Compound; Symmetry; Functional; Result
Cu3O4; Ibam; r2SCAN; "largest spin magnetic moment in an atom-centered sphere 0.93 μB; energy of the most stable non-altermagnetic spin configuration with respect to the most stable altermagnetic one -66 meV per magnetic atom"
Co6AgP4; P-6m2; r2SCAN; largest spin magnetic moment in an atom-centered sphere 0.56 μB
MnPd8Cu2; C2/m; r2SCAN; largest spin magnetic moment in an atom-centered sphere 4.17 μB
TiCr6P4; P-6m2; r2SCAN; largest spin magnetic moment in an atom-centered sphere 2.43 μB
CrFe3Al2; Cmmm; r2SCAN; largest spin magnetic moment in an atom-centered sphere 2.33 μB
K2Cu2NpTe4; C2/m; r2SCAN+rVV10; largest spin magnetic moment in an atom-centered sphere 3.37 μB
MnNbF6; P-1; r2SCAN+U; largest spin magnetic moment in an atom-centered sphere 4.25 μB
KCrSnSe4; Pm; r2SCAN+rVV10; largest spin magnetic moment in an atom-centered sphere 2.90 μB
Sc4Co2Ru; R-3m; r2SCAN; largest spin magnetic moment in an atom-centered sphere 0.69 μB
FeSb2Se4; C2/m; r2SCAN+rVV10; largest spin magnetic moment in an atom-centered sphere 3.37 μB
Sr5Co2N4; P4/ncc; r2SCAN; "largest spin magnetic moment in an atom-centered sphere 1.60 μB; energy of the most stable non-altermagnetic spin configuration with respect to the most stable altermagnetic one -0.1 meV per magnetic atom"
Ni2VSe4; C2/m; r2SCAN; largest spin magnetic moment in an atom-centered sphere 1.54 μB
Na2Fe(SO4)F3; P2_1/m; r2SCAN+U; "largest spin magnetic moment in an atom-centered sphere 4.03 μB; mean spin splitting ⟨ΔE_s⟩ of the filled bands (topmost 1 eV) 0.026 eV; average spin splitting within 1 eV above the conduction band minimum 0.00 eV; energy of the most stable non-altermagnetic spin configuration with respect to the most stable altermagnetic one -0.2 meV per magnetic atom"
Y2Cr2O7; C2/m; r2SCAN+U; largest spin magnetic moment in an atom-centered sphere 1.50 μB
Na3CeZr2S6; C2/m; r2SCAN; largest spin magnetic moment in an atom-centered sphere 1.02 μB
CuFeBr3Cl; P1; r2SCAN+U+rVV10; largest spin magnetic moment in an atom-centered sphere 3.78 μB
SrMg2MnH8; P-3m1; r2SCAN; largest spin magnetic moment in an atom-centered sphere 0.75 μB
Sr2AgIrO6; P-1; r2SCAN; largest spin magnetic moment in an atom-centered sphere 1.00 μB
C2H6FeO6; P2_1/c; r2SCAN+U+rVV10; "largest spin magnetic moment in an atom-centered sphere 3.49 μB; mean spin splitting ⟨ΔE_s⟩ of the filled bands (topmost 1 eV) 0.001 eV; average spin splitting within 1 eV above the conduction band minimum 0.021 eV; energy of the most stable non-altermagnetic spin configuration with respect to the most stable altermagnetic one 0.1 meV per magnetic atom"
LaY4Al; P4/mmm; r2SCAN; largest spin magnetic moment in an atom-centered sphere 0.10 μB
La3Fe2Ge7; Cmmm; r2SCAN; largest spin magnetic moment in an atom-centered sphere 2.19 μB
Sr2Mn2P2N; C2/m; r2SCAN; largest spin magnetic moment in an atom-centered sphere 2.92 μB
VNi5Al4; P4/mmm; r2SCAN; largest spin magnetic moment in an atom-centered sphere 1.34 μB
Ni2S3; R-3c; r2SCAN; largest spin magnetic moment in an atom-centered sphere 0.55 μB
Sc2FeGe2; Pbam; r2SCAN; "largest spin magnetic moment in an atom-centered sphere 2.53 μB; mean spin splitting ⟨ΔE_s⟩ of the filled bands (topmost 1 eV) 0.053 eV; average spin splitting within 1 eV above the conduction band minimum 0.070 eV; maximum current spin polarization 13 %; energy of the most stable non-altermagnetic spin configuration with respect to the most stable altermagnetic one 12 meV per magnetic atom"
Nb3Mn2Al3; Immm; r2SCAN; largest spin magnetic moment in an atom-centered sphere 3.26 μB
NaYb(CO3)2; Pmc21; r2SCAN; "largest spin magnetic moment in an atom-centered sphere 0.85 μB; energy of the most stable non-altermagnetic spin configuration with respect to the most stable altermagnetic one -1.6 meV per magnetic atom"
ZrCoGe; Pnma; r2SCAN; "largest spin magnetic moment in an atom-centered sphere 1.18 μB; mean spin splitting ⟨ΔE_s⟩ of the filled bands (topmost 1 eV) 0.042 eV; average spin splitting within 1 eV above the conduction band minimum 0.075 eV; maximum current spin polarization 16 %"
MgMn4Pd15; P4/mmm; r2SCAN; largest spin magnetic moment in an atom-centered sphere 4.19 μB
Ti3Pt4Cu; Pmma; r2SCAN; "largest spin magnetic moment in an atom-centered sphere 0.61 μB; energy of the most stable non-altermagnetic spin configuration with respect to the most stable altermagnetic one -35 meV per magnetic atom"
C7H14MnO12; P-1; r2SCAN+U+rVV10; largest spin magnetic moment in an atom-centered sphere 4.23 μB
Co4ZnAl5; P4/mmm; r2SCAN; largest spin magnetic moment in an atom-centered sphere 0.83 μB